Crystal; Symmetry; Case; Method; Mean lattice thermal conductivity in grains of 20 nm at 300 K by the Boltzmann equation in a learned potential [W/(m K)]
MgTiP₂O₈; C2/m, #12; temperature: 300, grain: 20; Boltzmann equation in PET-MAD, on a structure that the potential relaxed and DFT didn't; 2.53
MgS; Fm-3m, #225; temperature: 300, grain: 20; Boltzmann equation in PET-MAD, on a structure that the potential relaxed and DFT didn't; 7.85
calcite-type AlBO₃; R-3c, #167; temperature: 300, grain: 20; Boltzmann equation in PET-MAD, on a structure that the potential relaxed and DFT didn't; 15.16
Mg4NiO5; I4/mmm; temperature: 300, grain: 20; Boltzmann equation in PET-OMat, on a structure that the potential relaxed and DFT didn't; 8.94
Mg3NiO4; P4/mmm; temperature: 300, grain: 20; Boltzmann equation in PET-OMat, on a structure that the potential relaxed and DFT didn't; 8.81
KCa2ScO4; Cmmm; temperature: 300, grain: 20; Boltzmann equation in PET-MAD, on a structure that the potential relaxed and DFT didn't; 4.36
AlZnSi₆PS; Pmn2₁, #31; temperature: 300, grain: 20; Boltzmann equation in PET-MAD, on a structure that the potential relaxed and DFT didn't; 5.16
In₂MgGeN₄; I-42m, #121; temperature: 300, grain: 20; Boltzmann equation in PET-MAD, on a structure that the potential relaxed and DFT didn't; 7.47
ZnGeTeO₆; P4₂nm, #102; temperature: 300, grain: 20; Boltzmann equation in PET-MAD, on a structure that the potential relaxed and DFT didn't; 5.29
Y₂O₃; P-3m1, #164; temperature: 300, grain: 20; Boltzmann equation in PET-MAD, on a structure that the potential relaxed and DFT didn't; 3.36